Calculated properties

compound  symmetry  system  functional  remark  result
GaSb  F-43m  coherent twin boundary on (111), a rotation twin, repeated every 36 Å  r2SCAN meta-GGA  not checked against measurements; a shift away from the gap comes only from the repetition  calculated band gap narrowing 0.003 eV; valence band edge relative to the perfect crystal's 0.013 eV; conduction band edge relative to the perfect crystal's 0.011 eV
BP  F-43m, cubic  antiphase boundary with (112) as its boundary plane, cell with two inequivalent boundaries, repeated every 30 Å  HSE06 on r²SCAN geometries  not checked against measurements  calculated band gap narrowing 0.581 eV; valence band edge relative to the perfect crystal's 0.214 eV; conduction band edge relative to the perfect crystal's -0.367 eV; calculated band gap without the fault 1.959 eV